Simulation summary

Task: estimate the MACE-MPA-0 (machine-learned potential) result for SrAl2PbO6 (strontium aluminum lead oxide) [#44].
Answer: lowest zone-centre optic mode frequency (negative when imaginary) -86.92 cm-1

Q: What does PET-MAD-S 1.6 (machine-learned potential) give for SnSiGe2 [P3m1] (+2% biaxial strain in the (0001) plane, other dimensions held)?
A: The energy difference ΔE with respect to the unstrained lattice is 9.032 meV per atom and the average of the two in-plane principal stresses (tension taken as positive) is 2.768 GPa.